Within GGA-PBEsol, EuCa₃P₂Br₂ (Pm, No. 6) is found to have a mean distance from Eu to its 6 nearest neighbours of 3.003 Å and a mean distance from Ca to its 6 nearest neighbours of 2.982 Å.